Calculated properties

[r²SCAN] VSbO4 (101) (space group I4_1md), outermost layer a half-occupied layer of O, subsurface Sb, from the bulk band edges: VBM depth below vacuum = 4.04 eV
[HSE06] hexagonal La2O3, Ge_La–H_i pair (remark: the host may rearrange around Ge_La–H_i(-2)): metastable transition level ε(−1/−2) measured from the VBM = 2.76 eV, metastable transition level ε(−1/−2) measured down from the CBM = 2.54 eV
[HSE06] GeTa2O6 (space group Cc), interstitial Ge: transition level ε(+4/+2) measured from the VBM = 1.50 eV, transition level ε(+4/+2) measured down from the CBM = 1.80 eV
[r²SCAN] CuAuAl4 (101) (space group P4/mmm), outermost layer Al, subsurface Al and CuAu: workfunction = 4.46 eV